scalar-relativistic PBE0 predicts that an isolated neutral I–Os atom pair (lowest electronic state obtained, classical binary collision, repulsive part of the potential only, energy in the centre-of-mass frame) (remark: not checked against measurements) has a diffusion cross section at 100 eV of 5.77 Å², a diffusion cross section at 300 eV of 3.80 Å², a diffusion cross section at 1000 eV of 2.19 Å² and a diffusion cross section at 3000 eV of 1.23 Å².
LAK gives Zr2InN (P63/mmc) (r2SCAN structure) a ballistic conductance per unit area across the (0001) plane of 0.411 ×10¹⁵ S/m², a ballistic conductance per unit area across the (101̄0) plane of 0.411 ×10¹⁵ S/m², a ballistic conductance per unit area across the (112̄0) plane of 0.407 ×10¹⁵ S/m² and a ballistic conductance per unit area across the (101̄1) plane of 0.421 ×10¹⁵ S/m².
r2SCAN+rVV10 gives substitutional P on the S site in freestanding 1T-ZrS₂ monolayer (remark: such values missed their lab check) a trap level E_t − E_v (2+/+) of 0.13 eV, a trap depth E_c − E_t (2+/+) of 1.41 eV, a position of the +2/+1 defect transition level relative to E_vac of -6.67 eV, a trap level E_t − E_v (+/-) of 0.53 eV, a trap depth E_c − E_t (+/-) of 1.00 eV and a position of the +1/-1 defect transition level relative to E_vac of -6.27 eV.
HSE06 predicts that a C dangling bond (backed by three C, a C on a Si site of the top layer) near the interface of SiO2 on the polar faces of 4H-SiC (model 4) (0.9 Å into the 4H-SiC from interface 1, the Si face, (0001), of 4H-SiC against SiO2, total charge 0, reaction: C-H + HF → C-F + H2) (remark: one path at one site in one model; an end point may not be fully relaxed; more than one step, with one saddle converged; a lower spin state wasn't relaxed; not checked against measurements) has an energy at the top of the reaction barrier, taking the isolated uncharged passivated site plus HF in vacuum as zero of 4.48 eV.
RPBE ΔSCF on r2SCAN+rVV10 geometries predicts that a surface Ni atom (bonded to 4 Si, and to N of the adsorbate; 0.3 Å above the adsorbate-free surface's top heavy atom) beside intact adsorbed N2 on clean NiSi(010) (Pnma setting, b the shortest axis) (adsorbed at a surface density of 0.89 × 10¹⁴ per cm²) (remark: its lab check passed, but had no case like this; the thin slab distorts; the surface is metastable, as it has a lower form; its calibration, in a metal, may not carry over) has a Ni 2p3/2 core-level binding energy relative to E_F (calibrated against one experimental peak) of 853.19 eV.
harmonic transition-state theory on r2SCAN+rVV10//rev-vdW-DF2 predicts that the reaction CH3CNCH3* → CH3NCCH2* + H* on Ru/Si-terminated CsCl-type RuSi(110) (remark: the same calculation in rev-vdW-DF2 missed its lab check on barriers) has a log10 k_fwd (s⁻¹) at 200 °C of 3.3, a log10 k_fwd (s⁻¹) at 300 °C of 4.6, a log10 k_fwd (s⁻¹) at 400 °C of 5.6 and a log10 of the reverse rate constant in s⁻¹ at 300 °C, per site at unit coverages of 8.4.
ωB97X-D3(BJ) gives gaseous Ga(OAc)2 (name: bis(acetato)gallium) a Hirshfeld charge on Ga of 0.44 e, a Hirshfeld charge on each acetato ligand of -0.22 e, a Ga Hirshfeld spin population of 0.75 and a Hirshfeld spin population on each acetato ligand of 0.12.
HSE06 on r2SCAN geometries gives ruthenium interstitial in amorphous Y₂Si₂O₇ (charge state 0, averaged over the lowest-energy site in each cell) (remark: not checked against measurements; a learned potential made the glass) a solution energy referenced to the isolated Ru atom of -1.76 eV.
rev-vdW-DF2 gives SiCl₂ adsorbed on C49 TiSi₂(021) with Si termination (a < c < b setting) (remark: this method missed its lab check on binding energies) a Gibbs free energy change on adsorption (harmonic) at 200 °C and 10 Pa of -0.82 eV, a Gibbs free energy change on adsorption (harmonic) at 300 °C and 10 Pa of -0.56 eV and a Gibbs free energy change on adsorption (harmonic) at 400 °C and 10 Pa of -0.31 eV.
ωB97M-V//ωB97X-D3(BJ) predicts that the gas-phase dissociative ionization e⁻ + CuCp(NH3) → Cu(NH3)⁺ + Cp + 2 e⁻ (remark: not checked against measurements) has an E_th (thermochemical, 0 K) of 8.95 eV.
r2SCAN-D4//ωB97X-D3(BJ) predicts that the dissociation of gaseous WO₂(OH)₂ into WO₂(OH) and OH (remark: not checked against measurements) has a bond dissociation energy at 0 K of 5.14 eV.
LAK gives MoSi2-type Ni₂Ta (r2SCAN-relaxed structure) (remark: the lattice has imaginary phonons at 295 K in one or more functionals) a mean Fermi velocity v_F of 5.00 ×10⁵ m/s.
TASK gives NbIr (Pmma) (remark: not checked against measurements; the lattice has imaginary phonons at 295 K in one or more functionals) a combined area of the spin-up and spin-down Fermi surfaces of 36.9 Å⁻², a mean Fermi velocity v_F of 5.69 ×10⁵ m/s and an electronic density of states at the Fermi energy, N(E_F) of 0.717 states/(eV atom).
r2SCAN on r2SCAN+rVV10 geometries gives one Ar atom in amorphous-phase GeS₂ (lowest-energy solute site in one amorphous cell, centred 3.01 Å from the nearest atom of the solute-free host, minimum solute–host separation r(Ar–S) = 3.46 Å) (remark: not checked against measurements; a learned potential made the glass) a binding energy of the dissolved species in the host (free gas as zero, negative if bound) of 0.11 eV.
RPBE//r2SCAN+rVV10 gives the reaction O-H* + SiCl4 → O-SiCl3* + HCl (first ligand exchange) on OH/H-terminated Si(100)-(2×1) (one of each per dimer, all OH on the same side of the dimer row) (computational cell spanning 1.18 nm^2) (remark: r2SCAN+rVV10 missed its lab check on barriers) a reaction barrier with respect to the adsorbed initial state of 1.08 eV, an energy of the activated complex with the isolated reactants taken as zero of 1.32 eV, a ΔE‡_rev (adsorbed products → TS) of 0.89 eV and an effective barrier with desorption included (largest climb from any state to a later one along the reaction path) of 1.32 eV.
HSE06 gives an oxygen self-interstitial in cubic yttria (Ia3̄, #206) (charge +1, spin 1/2, about C1 symmetry, nucleus: O with 4 Y at 2.22 to 2.33 Å, 2.94 Å from the atom with the most spin) a ¹⁷O isotropic hyperfine coupling constant of -3.49 MHz, an axial component of the ¹⁷O hyperfine tensor, (A∥ − A_iso)/2 of -3.45 MHz, an eQV_zz/h at the ¹⁷O nucleus of -0.94 MHz, an asymmetry parameter of the electric-field-gradient (EFG) tensor of 0.35, a net unpaired spin inside the atomic Voronoi polyhedron of 0.018 electrons and a local s-channel spin population (PAW-sphere projection) of 0.001 electrons.
HSE06 predicts that selenium incorporated on the nitrogen sublattice in alpha-silicon nitride (Wyckoff 6c, CN = 3 (Si), d_avg = 1.73 Å) has a nearest-neighbour Se–Si distance, charge state +1 of 2.17 Å, an off-center displacement of Se (charge state +1) of 0.63 Å, a nearest-neighbour Se–Si distance, charge state -1 of 2.17 Å, an off-center displacement of Se (charge state -1) of 0.49 Å, a nearest-neighbour Se–Si distance, charge state -3 of 2.40 Å and an off-center displacement of Se (charge state -3) of 2.10 Å.
r²SCAN predicts that the Al-rich antiphase boundary on (1 1 1) with displacement vector 1/2[1 -1 1] in CsCl-type RuAl (remark: not checked against measurements) has an antiphase boundary (APB) energy in equilibrium with elemental Al of -0.190 J m⁻².
rev-vdW-DF2 gives subsurface interstitial N under the Pt(111) surface (2.1 N atoms/nm², most stable site up to 2.15 Å deep) a wavenumber ν̃ of the lowest of three localised nitrogen vibrations in a static lattice of 450 cm^-1, a vibrational wavenumber of N in the frozen host (intermediate mode of three) of 652 cm^-1 and a ν_max(N) (highest of 3 modes, fixed host) of 653 cm^-1.
rev-vdW-DF2 gives Cl atom transfer from adsorbed SiCl₂I₂ to the Si-terminated (112) surface of tetragonal WSi₂, leaving SiClI₂* (remark: this method missed its lab check; further bonds break past the saddle) an E_TS relative to the gas-phase reactant of -0.86 eV.
ωB97M-V//ωB97X-D3(BJ) gives the gas-phase dissociation CoCl(CO)3⁺ → Co(CO)3⁺ + Cl (remark: not checked against measurements; a ground state's spin is unsure) a 0 K dissociation energy of 2.26 eV.
CCSD(T)//ωB97X-D3(BJ) gives the gas-phase ion-pair formation e⁻ + HfF2Cl → HfFCl⁺ + F⁻ + e⁻ (remark: not checked against measurements) an E_th (thermochemical, 0 K) of 11.04 eV.
r2SCAN+rVV10 gives an unsupported (112̄0) slab of corundum-type α-Al₂O₃ (space group R3̄c) containing 6 cation layers (hkl in the 4.8 × 4.8 × 13.0 Å cell setting, 5 H₂O/36 Å² adsorbed on each face) (remark: not checked against measurements) an average metal–OH bond length of surface μ_3-OH of 1.95 Å, an avg. OH Bader charge (at the surface, bound to 3 cations) of -0.88 e and an average Bader charge of surface H₂O not bonded to any cation of 0.00 e.
RPBE gives V_Al–V_Nb complex in niobium trialuminide (I4/mmm, #139) (D0₂₂ phase) (remark: not checked against measurements) a binding energy of the complex (Al vacancy and Nb vacancy, > 0 is attractive) of 0.23 eV.